{"formula": "NiAl3", "sg": "C2/m", "case": "(010) surface, 6.9 Å film", "xc": "LDA", "calculated band-gap energy [eV]": 0.00, "measured": "bulk NiAl3 (Pnma): band gap 0 eV (metallic, no gap)"}
{"formula": "Be2YNbSi2", "sg": "P-3m1", "case": "neutral Be-on-Si antisite, under +2% of biaxial strain in the (0001) plane (on the ordered crystal's own axes), 24-atom cell, from the pure elements", "xc": "PBEsol", "energy of formation [eV]": 1.30}